Simulation summary

rubidium tetrachloroaurate (RbAuCl4) [C2/c, monoclinic]
functional: DFT (LDA)
remark: doubtful: the result may have an error that comes from the set-up or the analysis
electron band mass: 7.32 m_e